- hydrogenated amorphous silicon carbide (a-SiC:H, 42 at.% H, Si$_{40}$C$_{44}$H$_{60}$ cell), reaction Si-C + HBr → Si-Br + H-C of one molecule with one Si-C bond, at one 1.88 Å bond picked for a low transition state, with the attacked Si bonded to 3 C and 1 Si, and the leaving C to 2 H and 2 Si at angles of 111°, 111° and 112° to the bond: transition-state theory on r2SCAN+rVV10 (remark: not checked against measurements; the glass is a bond-switching model; no tunnelling or back reaction) log10 of the prefactor in s⁻¹ (including the zero-point term, 25 °C) 13.4, log10 of the rate constant in s⁻¹ (once the molecule is beside the bond, 400 °C) 6.9, log10 of the rate per bond in s⁻¹ (in equilibrium with the gas at 1 bar, 400 °C) 1.5, log10 of the prefactor in s⁻¹ (including the zero-point term, 400 °C) 13.1, log10 of the rate constant in s⁻¹ (once the molecule is beside the bond, 900 °C) 9.4, log10 of the rate per bond in s⁻¹ (in equilibrium with the gas at 1 bar, 900 °C) 3.4
- organosilicate glass (SiCOH) with CH2 as a quarter of its bridges (modelled as Si32C16O48H32), reaction Si-O + H2S → Si-SH + H-O of one molecule with one Si-O bond, at one 1.63 Å bond picked for a low transition state, with the attacked Si bonded to 3 O and 1 C, and the leaving O to 2 Si at an angle of 138° to the bond: transition-state theory on r2SCAN+rVV10 (remark: not checked against measurements; the glass is a bond-switching model; rough, as the saddle's unstable mode wasn't resolved; no tunnelling or back reaction) log10 of the prefactor in s⁻¹ (including the zero-point term, 25 °C) 10.2, log10 of the rate constant in s⁻¹ (once the molecule is beside the bond, 400 °C) -4.0, log10 of the rate per bond in s⁻¹ (in equilibrium with the gas at 1 bar, 400 °C) -7.7, log10 of the prefactor in s⁻¹ (including the zero-point term, 400 °C) 10.7, log10 of the rate constant in s⁻¹ (once the molecule is beside the bond, 900 °C) 2.4, log10 of the rate per bond in s⁻¹ (in equilibrium with the gas at 1 bar, 900 °C) -2.4
- amorphous GeS2, reaction S-S + HBr → S-Br + H-S of one molecule with one S-S bond, at one 2.06 Å bond picked as typical, with the attacked S bonded to 2 S, and the leaving S to 1 S and 1 Ge at an angle of 96° to the bond: transition-state theory on r2SCAN+rVV10 (remark: not checked against measurements; a learned potential made the glass; no tunnelling or back reaction) log10 of the prefactor in s⁻¹ (including the zero-point term, 25 °C) 11.7, log10 of the rate constant in s⁻¹ (once the molecule is beside the bond, 400 °C) 0.7, log10 of the rate per bond in s⁻¹ (in equilibrium with the gas at 1 bar, 400 °C) -5.8, log10 of the prefactor in s⁻¹ (including the zero-point term, 400 °C) 11.9, log10 of the rate constant in s⁻¹ (once the molecule is beside the bond, 900 °C) 5.5, log10 of the rate per bond in s⁻¹ (in equilibrium with the gas at 1 bar, 900 °C) -0.9
- amorphous SiO_x network with stoichiometry x = 1.75 (represented by Si$_{40}$O$_{70}$), reaction Si-Si + HCl → Si-Cl + H-Si of one molecule with one Si-Si bond, at one 2.35 Å bond picked for a low transition state, with the attacked Si bonded to 3 O and 1 Si, and the leaving Si to 3 O and 1 Si at angles of 105°, 112° and 116° to the bond: transition-state theory on r2SCAN+rVV10 (remark: not checked against measurements; the glass is a bond-switching model; other bonds change too; no tunnelling or back reaction) log10 of the prefactor in s⁻¹ (including the zero-point term, 25 °C) 12.9, log10 of the rate constant in s⁻¹ (once the molecule is beside the bond, 400 °C) 2.0, log10 of the rate per bond in s⁻¹ (in equilibrium with the gas at 1 bar, 400 °C) -1.3, log10 of the prefactor in s⁻¹ (including the zero-point term, 400 °C) 12.5, log10 of the rate constant in s⁻¹ (once the molecule is beside the bond, 900 °C) 6.3, log10 of the rate per bond in s⁻¹ (in equilibrium with the gas at 1 bar, 900 °C) 1.8
- a-GeSe, reaction Ge-Se + CH3OH → Ge-OCH3 + H-Se of one molecule with one Ge-Se bond, at one 2.58 Å bond picked as typical, with the attacked Ge bonded to 2 Se and 1 Ge, and the leaving Se to 3 Ge at angles of 92° and 93° to the bond: transition-state theory on r2SCAN+rVV10 (remark: not checked against measurements; a learned potential made the glass; other bonds change too; no tunnelling or back reaction) log10 of the prefactor in s⁻¹ (including the zero-point term, 25 °C) 14.3, log10 of the rate constant in s⁻¹ (once the molecule is beside the bond, 400 °C) -1.6, log10 of the prefactor in s⁻¹ (including the zero-point term, 400 °C) 12.9, log10 of the rate constant in s⁻¹ (once the molecule is beside the bond, 900 °C) 4.2, log10 of the prefactor in s⁻¹ (including the zero-point term, 900 °C) 12.5
- organosilicate glass (SiCOH) with one methyl group to three Si (modelled as Si30C10O55H30), reaction Si-CH3 + CH3OH → Si-OCH3 + CH4 of one molecule with one Si-CH3 bond, at one 1.84 Å bond picked for a low transition state, with the attacked Si bonded to 3 O and 1 C, and the leaving C to 3 H and 1 Si at angles of 110°, 111° and 112° to the bond: transition-state theory on r2SCAN+rVV10 (remark: not checked against measurements; the glass is a bond-switching model; no tunnelling or back reaction) log10 of the prefactor in s⁻¹ (including the zero-point term, 25 °C) 13.7, log10 of the rate constant in s⁻¹ (once the molecule is beside the bond, 400 °C) -0.7, log10 of the rate per bond in s⁻¹ (in equilibrium with the gas at 1 bar, 400 °C) -4.6, log10 of the prefactor in s⁻¹ (including the zero-point term, 400 °C) 12.6, log10 of the rate constant in s⁻¹ (once the molecule is beside the bond, 900 °C) 4.6, log10 of the rate per bond in s⁻¹ (in equilibrium with the gas at 1 bar, 900 °C) -0.5
- amorphous SiO2 with one OH group to six Si (modelled as Si36O75H6), reaction Si-OH + HBr → Si-Br + H2O of one molecule with one Si-OH bond, at one 1.61 Å bond picked as typical, with the attacked Si bonded to 4 O, and the leaving O to 1 H and 1 Si at an angle of 120° to the bond: transition-state theory on r2SCAN+rVV10 (remark: not checked against measurements; the glass is a bond-switching model; rough, as the saddle's unstable mode wasn't resolved; leaves out any barrier to the bond's final parting; no tunnelling or back reaction) log10 of the prefactor in s⁻¹ (including the zero-point term, 900 °C) 11.9
- amorphous silicon oxycarbide with 9% C and no H (modelled as Si42C10O64), reaction Si-O + HBr → Si-Br + H-O of one molecule with one Si-O bond, at one 1.67 Å bond picked for a low product, with the attacked Si bonded to 4 O, and the leaving O to 2 Si at an angle of 133° to the bond: transition-state theory on r2SCAN+rVV10 (remark: not checked against measurements; the glass is a bond-switching model; no tunnelling or back reaction) log10 of the prefactor in s⁻¹ (including the zero-point term, 900 °C) 12.4
- P2O5-SiO2 glass with an atomic ratio Si:P of 8:1 (model composition Si$_{32}$P$_{4}$O$_{74}$), reaction Si-O + H2S → Si-SH + H-O of one molecule with one Si-O bond, at one 1.62 Å bond picked as typical, with the attacked Si bonded to 4 O, and the leaving O to 2 Si at an angle of 148° to the bond: transition-state theory on r2SCAN+rVV10 (remark: not checked against measurements; the glass is a bond-switching model; no tunnelling or back reaction) log10 of the prefactor in s⁻¹ (including the zero-point term, 25 °C) 13.8, log10 of the rate constant in s⁻¹ (once the molecule is beside the bond, 400 °C) 2.0, log10 of the rate per bond in s⁻¹ (in equilibrium with the gas at 1 bar, 400 °C) -12.6, log10 of the prefactor in s⁻¹ (including the zero-point term, 400 °C) 13.1, log10 of the rate constant in s⁻¹ (once the molecule is beside the bond, 900 °C) 6.5, log10 of the rate per bond in s⁻¹ (in equilibrium with the gas at 1 bar, 900 °C) -5.2
- a-GeSe$_{2}$, reaction Se-Se + HBr → Se-Br + H-Se of one molecule with one Se-Se bond, at one 2.41 Å bond picked for a low transition state, with the attacked Se bonded to 1 Ge and 1 Se, and the leaving Se to 1 Ge and 1 Se at an angle of 86° to the bond: transition-state theory on r2SCAN+rVV10 (remark: not checked against measurements; a learned potential made the glass; no tunnelling or back reaction) log10 of the prefactor in s⁻¹ (including the zero-point term, 900 °C) 12.7
- non-crystalline sp² BN, reaction B-N + HBr → B-Br + H-N of one molecule with one B-N bond, at one 1.48 Å bond picked as typical, with the attacked B bonded to 3 N, and the leaving N to 3 B at angles of 105° and 108° to the bond: transition-state theory on r2SCAN+rVV10 (remark: not checked against measurements; the glass is a bond-switching model; the highest of 3 saddles; rough, as the saddle's unstable mode wasn't resolved; no tunnelling or back reaction) log10 of the prefactor in s⁻¹ (including the zero-point term, 25 °C) 11.0, log10 of the rate constant in s⁻¹ (once the molecule is beside the bond, 400 °C) -5.6, log10 of the rate per bond in s⁻¹ (in equilibrium with the gas at 1 bar, 400 °C) -13.5, log10 of the prefactor in s⁻¹ (including the zero-point term, 400 °C) 11.7, log10 of the rate constant in s⁻¹ (once the molecule is beside the bond, 900 °C) 2.0, log10 of the rate per bond in s⁻¹ (in equilibrium with the gas at 1 bar, 900 °C) -5.6
- amorphous ZnSnO3, reaction Sn-O + NH3 → Sn-NH2 + H-O of one molecule with one Sn-O bond, at one 2.06 Å bond picked as typical, with the attacked Sn bonded to 6 O, and the leaving O to 2 Zn and 2 Sn at angles of 91°, 98° and 104° to the bond: transition-state theory on r2SCAN+rVV10 (remark: not checked against measurements; a learned potential made the glass; other bonds change too; includes the molecule's move from another atom, where it may react more easily; rough, as the saddle's unstable mode wasn't resolved; the attacked bond doesn't fully break; no tunnelling or back reaction) log10 of the prefactor in s⁻¹ (including the zero-point term, 25 °C) 14.4, log10 of the prefactor in s⁻¹ (including the zero-point term, 400 °C) 13.7, log10 of the prefactor in s⁻¹ (including the zero-point term, 900 °C) 13.5
- a-GeO$_{2}$, reaction Ge-O + HBr → Ge-Br + H-O of one molecule with one Ge-O bond, at one 1.75 Å bond picked for a low transition state, with the attacked Ge bonded to 4 O, and the leaving O to 2 Ge at an angle of 127° to the bond: transition-state theory on r2SCAN+rVV10 (remark: not checked against measurements; a learned potential made the glass; the highest of 2 saddles; no tunnelling or back reaction) log10 of the prefactor in s⁻¹ (including the zero-point term, 25 °C) 12.3, log10 of the rate constant in s⁻¹ (once the molecule is beside the bond, 400 °C) 8.6, log10 of the rate per bond in s⁻¹ (in equilibrium with the gas at 1 bar, 400 °C) 5.3, log10 of the prefactor in s⁻¹ (including the zero-point term, 400 °C) 12.0, log10 of the rate constant in s⁻¹ (once the molecule is beside the bond, 900 °C) 9.9, log10 of the rate per bond in s⁻¹ (in equilibrium with the gas at 1 bar, 900 °C) 5.4
- SiOCN (amorphous, 11 at% H, model formula Si$_{40}$O$_{40}$N$_{18}$C$_{10}$H$_{14}$), reaction Si-C + H2S → Si-SH + H-C of one molecule with one Si-C bond, at one 1.88 Å bond picked as typical, with the attacked Si bonded to 2 O, 1 N and 1 C, and the leaving C to 4 Si at angles of 105°, 111° and 122° to the bond: transition-state theory on r2SCAN+rVV10 (remark: not checked against measurements; the glass is a bond-switching model; no tunnelling or back reaction) log10 of the prefactor in s⁻¹ (including the zero-point term, 25 °C) 13.1, log10 of the rate constant in s⁻¹ (once the molecule is beside the bond, 400 °C) -8.9, log10 of the rate per bond in s⁻¹ (in equilibrium with the gas at 1 bar, 400 °C) -13.5, log10 of the prefactor in s⁻¹ (including the zero-point term, 400 °C) 12.4, log10 of the rate constant in s⁻¹ (once the molecule is beside the bond, 900 °C) 0.0, log10 of the rate per bond in s⁻¹ (in equilibrium with the gas at 1 bar, 900 °C) -5.5
- a-Nb$_{2}$O$_{5}$, reaction Nb-O + CH3OH → Nb-OCH3 + H-O of one molecule with one Nb-O bond, at one 2.05 Å bond picked as typical, with the attacked Nb bonded to 7 O, and the leaving O to 2 Nb at an angle of 110° to the bond: transition-state theory on r2SCAN+rVV10 (remark: not checked against measurements; a learned potential made the glass; other bonds change too; includes the molecule's move from another atom, where it may react more easily; the attacked bond doesn't fully break; no tunnelling or back reaction) log10 of the prefactor in s⁻¹ (including the zero-point term, 25 °C) 14.0, log10 of the prefactor in s⁻¹ (including the zero-point term, 400 °C) 13.0, log10 of the prefactor in s⁻¹ (including the zero-point term, 900 °C) 12.7
- amorphous Si$_{36}$F$_{8}$O$_{68}$ representing fluorosilicate glass (SiOF) with 7 at.% F, reaction Si-O + HBr → Si-Br + H-O of one molecule with one Si-O bond, at one 1.63 Å bond picked for a low product, with the attacked Si bonded to 4 O, and the leaving O to 2 Si at an angle of 128° to the bond: transition-state theory on r2SCAN+rVV10 (remark: not checked against measurements; the glass is a bond-switching model; the highest of 2 saddles; no tunnelling or back reaction) log10 of the prefactor in s⁻¹ (including the zero-point term, 25 °C) 11.0, log10 of the rate constant in s⁻¹ (once the molecule is beside the bond, 400 °C) -4.8, log10 of the rate per bond in s⁻¹ (in equilibrium with the gas at 1 bar, 400 °C) -13.3, log10 of the prefactor in s⁻¹ (including the zero-point term, 400 °C) 11.6, log10 of the rate constant in s⁻¹ (once the molecule is beside the bond, 900 °C) 2.4, log10 of the rate per bond in s⁻¹ (in equilibrium with the gas at 1 bar, 900 °C) -5.3
- a-TiO$_{2}$, reaction Ti-O + CH3OH → Ti-OCH3 + H-O of one molecule with one Ti-O bond, at one 1.95 Å bond picked as typical, with the attacked Ti bonded to 6 O, and the leaving O to 3 Ti at angles of 107° and 135° to the bond: transition-state theory on r2SCAN+rVV10 (remark: not checked against measurements; a learned potential made the glass; other bonds change too; includes the molecule's move from another atom, where it may react more easily; rough, as the saddle's unstable mode wasn't resolved; the attacked bond doesn't fully break; a higher saddle may lie on the way; no tunnelling or back reaction) log10 of the prefactor in s⁻¹ (including the zero-point term, 25 °C) 13.8, log10 of the prefactor in s⁻¹ (including the zero-point term, 400 °C) 13.2, log10 of the prefactor in s⁻¹ (including the zero-point term, 900 °C) 13.1
- amorphous SiOₓ with x = 1.5 (modelled as Si44O66), reaction Si-O + NH3 → Si-NH2 + H-O of one molecule with one Si-O bond, at one 1.64 Å bond picked for a low transition state, with the attacked Si bonded to 3 O and 1 Si, and the leaving O to 2 Si at an angle of 141° to the bond: transition-state theory on r2SCAN+rVV10 (remark: not checked against measurements; the glass is a bond-switching model; no tunnelling or back reaction) log10 of the prefactor in s⁻¹ (including the zero-point term, 25 °C) 15.0, log10 of the rate constant in s⁻¹ (once the molecule is beside the bond, 400 °C) 5.9, log10 of the rate per bond in s⁻¹ (in equilibrium with the gas at 1 bar, 400 °C) 1.0, log10 of the prefactor in s⁻¹ (including the zero-point term, 400 °C) 13.7, log10 of the rate constant in s⁻¹ (once the molecule is beside the bond, 900 °C) 8.9, log10 of the rate per bond in s⁻¹ (in equilibrium with the gas at 1 bar, 900 °C) 2.9
- a-Hf$_{2}$Si$_{2}$O$_{5}$N$_{2}$, reaction Si-O + HCl → Si-Cl + H-O of one molecule with one Si-O bond, at one 1.61 Å bond picked for a low transition state, with the attacked Si bonded to 3 O and 1 N, and the leaving O to 2 Si at an angle of 176° to the bond: transition-state theory on r2SCAN+rVV10 (remark: not checked against measurements; a learned potential made the glass; includes the molecule's move from another atom, where it may react more easily; the attacked bond doesn't fully break; a higher saddle may lie on the way; no tunnelling or back reaction) log10 of the prefactor in s⁻¹ (including the zero-point term, 25 °C) 13.4, log10 of the prefactor in s⁻¹ (including the zero-point term, 400 °C) 12.8, log10 of the prefactor in s⁻¹ (including the zero-point term, 900 °C) 12.7
- a-SrTiO$_{3}$, reaction Sr-O + H2 → Sr-H + H-O of one molecule with one Sr-O bond, at one 2.54 Å bond picked for a low transition state, with the attacked Sr bonded to 7 O, and the leaving O to 1 Ti and 3 Sr at angles of 100°, 104° and 146° to the bond: transition-state theory on r2SCAN+rVV10 (remark: not checked against measurements; a learned potential made the glass; other bonds change too; reducing the cations instead may be far more favourable; includes the molecule's move from another atom, where it may react more easily; the attacked bond doesn't fully break; no tunnelling or back reaction) log10 of the prefactor in s⁻¹ (including the zero-point term, 25 °C) 13.8, log10 of the prefactor in s⁻¹ (including the zero-point term, 400 °C) 13.1, log10 of the prefactor in s⁻¹ (including the zero-point term, 900 °C) 12.8
- borosilicate glass with four B to 15 Si (modelled as Si30B8O72), reaction Si-O + HCl → Si-Cl + H-O of one molecule with one Si-O bond, at one 1.62 Å bond picked as typical, with the attacked Si bonded to 4 O, and the leaving O to 2 Si at an angle of 130° to the bond: transition-state theory on r2SCAN+rVV10 (remark: not checked against measurements; the glass is a bond-switching model; the highest of 2 saddles; rough, as the saddle's unstable mode wasn't resolved; no tunnelling or back reaction) log10 of the prefactor in s⁻¹ (including the zero-point term, 25 °C) 10.9, log10 of the rate constant in s⁻¹ (once the molecule is beside the bond, 400 °C) 4.7, log10 of the rate per bond in s⁻¹ (in equilibrium with the gas at 1 bar, 400 °C) -7.5, log10 of the prefactor in s⁻¹ (including the zero-point term, 400 °C) 11.4, log10 of the rate constant in s⁻¹ (once the molecule is beside the bond, 900 °C) 7.7, log10 of the rate per bond in s⁻¹ (in equilibrium with the gas at 1 bar, 900 °C) -2.2
- amorphous SiO$_{2}$ (low density), reaction Si-O + NH3 → Si-NH2 + H-O of one molecule with one Si-O bond, at one 1.63 Å bond picked as typical, with the attacked Si bonded to 4 O, and the leaving O to 2 Si at an angle of 136° to the bond: transition-state theory on r2SCAN+rVV10 (remark: not checked against measurements; the glass is a bond-switching model; no tunnelling or back reaction) log10 of the prefactor in s⁻¹ (including the zero-point term, 900 °C) 12.8